First-principles data

β-Si3N4, vanadium at the Si position, charge -1, 2 unpaired electrons, no free-carrier scattering, 1e20 defects/cm³, averaged over directions; r²SCAN + T-matrix and Boltzmann transport (remark: this method missed its lab check on dopants that give free carriers; the defect's scattering is probably a little low; leaves out scattering by the defect's spin or reorientation; this method makes the pure crystal's conductivity far too high); κ_lat(200 K) 121 W/m-K; κ_lat(400 K) 66.4 W/m-K; κ_lat(600 K) 47.8 W/m-K
solution-phase oxidation by HO2⁻ of the Ge–Si linkage in Ge(SiH3)(OH)2–SiH3 (a cluster mimicking SiGe, with water as solvent), 3 further explicit waters, etchant at 1 mol/L, multistep oxidation; ωB97M-V/SMD//B3LYP-D4 (remark: this method missed its lab check); Gibbs energy of the fourth transition state relative to the separated reactants (Ge-O forms and O-O breaks, 25 °C) 23.7 kJ/mol; Gibbs free energy of the product complex relative to the separated reactants at 25 °C -460.3 kJ/mol
neutral Rb atom interacting with a neutral In atom in vacuum, lowest electronic state found; scalar-relativistic r²SCAN; energy difference ΔE between the second-lowest and lowest electronic configurations found at a separation of 3 Å 0.10 eV
gaseous SnH3(iPr), name: trihydrido(isopropyl)tin; ωB97X-D3(BJ); r(Sn-H) (center to ligand) 1.708 Å; r(Sn-C) (center to ligand) 2.142 Å; C-Sn-H bond angle (min.) 109 degrees; maximum C-Sn-H angle 111 degrees; angle between two Sn–H bonds 109 degrees
amorphous InGaZnO4, O atom (bonded to 1 In, 2 Ga and 1 Zn; 3.13 Å from the defect) at an O vacancy (charge 0; the missing O was bonded to 3 In and 1 Ga; nearest metals In at 1.8 Å, In at 2.0 Å, In at 2.2 Å, Ga at 2.4 Å and Ga at 3.3 Å); r²SCAN (remark: such values missed their lab check; a learned potential made the glass); ¹⁷O quadrupole coupling constant (C_Q) 2.34 MHz; ηQ 0.28
O-covered TiN(111) (1 ML O in the sites the next N layer would occupy), 1/3 of the O carrying H, reaction Ru(chd)(CO)3 → Ru(chd)(CO)2* + CO (Ru(chd)(CO)3 = tricarbonyl(1,3-cyclohexadiene)ruthenium), 0.93 nm² cell; r²SCAN+rVV10; dTS(Ru–O) of the bond formed in the reaction 4.00 Å; Ru–C separation at the saddle point for the bond that breaks 3.29 Å; TS imaginary frequency (lower bound) 83 cm⁻¹; ΔE_ZPE of the transition state with respect to the isolated reactants -0.05 eV
N dopant at the coincident-lattice interphase boundary between Rh(111) and body-centred cubic Ta(110), one solute atom per 0.75 nm², matched at 6:5 surface cells, rotated by 19.5°, Ta strained by -0.4% and -2.4%; r²SCAN (remark: not checked against measurements; an idealized interface, with no sites tried inside the Ta); segregation energy from interstitial solution in bulk rhodium to the energetically most favourable site (negative if bound) -3.54 eV
wurtzite ZnO with Mg on 50% of the cation sites, with the dopants filling whole columns along c, stress-free, Zn24Mg24O48 cell; HSE (remark: not checked against measurements); c-axis longitudinal acoustic velocity with piezoelectric stiffening 7.12 km/s
amorphous SiBCN containing 8 atomic percent hydrogen (modeled as Si28B24N54C8H10), reaction Si-N + H2 → Si-H + H-N of one molecule with one Si-N bond, at one 1.75 Å bond picked as typical, with the attacked Si bonded to 4 N, and the leaving N to 1 B and 2 Si at angles of 109° and 129° to the bond; transition-state theory on r²SCAN+rVV10 (remark: not checked against measurements; the glass is a bond-switching model; this glass's gap and easiest reactions may be those of defects; may be several orders of magnitude too high; the attacked bond doesn't fully break; no tunnelling or back reaction); intrinsic rate constant at 25 °C with the molecule in place at the bond (log10 of the value in s⁻¹) -32.7; decadic logarithm of the rate in s⁻¹, normalised per bond, with the dissolved molecules in equilibrium with 1 bar of gas at 25 °C -45.9
free-standing slab model of the anatase (I41/amd) TiO2 (112) surface containing 6 cation layers, in-plane lattice relaxed, with areas as cut, bare; one-shot HSE06 on r²SCAN+rVV10 orbitals and geometries (remark: not checked against measurements; the k-mesh can miss a band edge); two-surface average ionization energy (IE) 8.88 eV
the reaction CoH(PF3)4(g) + AlI3(g) → CoAl(s) + 4 PF3(g) + 1/2 H2(g) + 3/2 I2(g); optB88-vdW//rev-vdW-DF2 (remark: this method missed its lab check, putting depositions too far uphill); E_elec(products) − E_elec(reactants) 3.70 eV; Gibbs free energy of reaction at 200 °C and 1 bar partial pressure of each gas 0.62 eV; Gibbs free energy of reaction at 300 °C and 1 bar partial pressure of each gas 0.03 eV; Gibbs free energy of reaction at 400 °C and 1 bar partial pressure of each gas -0.54 eV
amorphous HfO2 surface with an OH density of 6.7 nm⁻², butyltrihydroxysilane adsorbed, 1.19 nm² cell, gas at 10 Pa; transition-state theory on r²SCAN+rVV10 (remark: not checked against measurements; one patch of a glass that a learned potential made); log₁₀ of the equilibrium fractional surface coverage of the undissociated molecule at 250 °C, reactions excluded 0.0
the reaction CH3O* → CH3* + O* on Ir(211); harmonic transition-state theory on r²SCAN+rVV10//rev-vdW-DF2 (remark: the same calculation in rev-vdW-DF2 missed its lab check on barriers); log10(k1/s⁻¹), forward step, T = 200 °C -2.6; log10(k1/s⁻¹), forward step, T = 300 °C 0.2; log10(k1/s⁻¹), forward step, T = 400 °C 2.1; base-10 logarithm of the per-site reverse rate constant in s⁻¹ at 300 °C and unit coverages -7.9
gas-phase dissociative electron attachment e⁻ + Ti(NMe2) → Ti⁻ + NMe2; ωB97M-V//ωB97X-D3(BJ) (remark: not checked against measurements; a ground state's spin is unsure); thermodynamic threshold energy at 0 K 2.63 eV
gaseous Ni(OH)(acac), name: (acetylacetonato)(hydroxo)nickel; r²SCAN-D4//ωB97X-D3(BJ) (remark: not checked against measurements); EA_adiab 1.10 eV; vertical detachment energy of the anion 1.59 eV
solid Ti(C4H10Se)2Cl4 (C4H10Se has SMILES CC[Se]CC), molecular crystal, space group P21/c, 4 formula units per primitive cell; r²SCAN+rVV10//rev-vdW-DF2 (remark: the same calculation in rev-vdW-DF2 missed its lab check on differences between like compounds); sublimation energy at 0 K without ZPE 135.1 kJ/mol; ΔH_subl at 298 K (est., static energy less 2RT) 130.2 kJ/mol
CH2CHCH adsorbed on Cu(111); rev-vdW-DF2 (remark: this method missed its lab check); ΔEf [CH4(g)/H2(g) reference] 3.85 eV
amorphous Ga-Zn oxide (Ga:Zn = 1:5), Zn atom (with a share of the trapped electrons; neighbours O at 1.92, 2.01 and 2.16 Å; nearest metal Ga at 2.39 Å; 2.51 Å from the defect) at interstitial H (charge -1; as a hydroxyl; nearest metals Ga at 2.4 Å, Zn at 2.5 Å, Zn at 2.5 Å, Zn at 2.6 Å and Zn at 3.0 Å); r²SCAN (remark: not checked against measurements; a learned potential made the glass; it may ionize in a larger cell; metals trap two of the electrons, and in HSE06 such forms are almost never as stable as charge +1; includes a lasting rearrangement of the glass; without the cell's charged background, about 0.2 eV higher per unit of positive charge; with the core hole its sign may differ); initial-state ΔBE(Zn 1s) vs. the Zn mean in the defect-free film 0.47 eV; defect-induced initial-state shift in the Zn 1s binding energy of the same atom 0.50 eV
(0001) face of ruthenium with 0.25 monolayer of atomic oxygen in a (2×2) superstructure on threefold hcp sites, reaction WF6 → WF5* + F* (dissociative adsorption), 1.01 nm² cell; rev-vdW-DF2//r²SCAN+rVV10 (remark: not checked against measurements); adsorption energy before reaction, E(adsorbed) − E(separated) -0.49 eV; reaction energy ΔE, separated reactants → product -0.62 eV; E_rxn at the most stable site found (product vs. separated reactants) -0.95 eV
beta-Ga2O3 [C2/m], Mn on Ga's site, on the Ga site with 6 O neighbours at a mean 2.00 Å, net spin 4 μB at charge 0 and 5 μB at charge -1; r²SCAN (remark: the host also self-traps holes; such energies were too low in their lab check); vertical optical emission energy, defect to valence band, charge -1 before capture 1.64 eV
amorphous SiO2 surface with an OH density of 4.1 nm⁻², reaction O-H* + Hf(NMe2)4 → O-Hf(NMe2)3* + HNMe2 (Hf(NMe2)4 = tetrakis(dimethylamido)hafnium) at a full inhibitor layer of butyl(dimethylamino)dimethylsilane (bound by SiMe2(nBu)(NMe2) + H* → SiC6H15* + C2H7N; 2.1 per nm²), less one molecule per cell,, 1.45 nm² cell; r²SCAN+rVV10 (remark: not checked against measurements; from a constrained structure, not a true saddle; one patch of a glass that a learned potential made; the slab has a lower form); ΔETS (vs. separated reactants) -1.02 eV; ΔE‡ (from the adsorbed state) 0.10 eV
post-reaction complex of the gas-phase protolysis WF6 + H2O2 → W(OOH)F5 + HF, singlet; ωB97M-V//ωB97X-D3(BJ) (remark: not checked against measurements); enthalpy change from the free reactants at 298 K -15.2 kJ/mol
gas-phase reaction Pd(acac)2 + NH3 → Pd(NH2)(acac) + Hacac, acac: acetylacetonato; ωB97M(2)//PBE0-D3(BJ) (remark: not checked against measurements); enthalpy of reaction at 298 K 176.9 kJ/mol
amorphous phase of In-Ga-Zn-O with 1:1:2 cation stoichiometry, O atom (bonded to 1 In and 2 Ga; 3.64 Å from the defect) at interstitial H (charge +1; as a hydroxyl; nearest metals Zn at 2.6 Å, In at 2.6 Å, In at 2.8 Å, Zn at 2.8 Å and Ga at 3.0 Å); HSE06 on r²SCAN geometries (remark: such values missed their lab check; a learned potential made the glass); ¹⁷O quadrupole coupling constant (C_Q) 5.11 MHz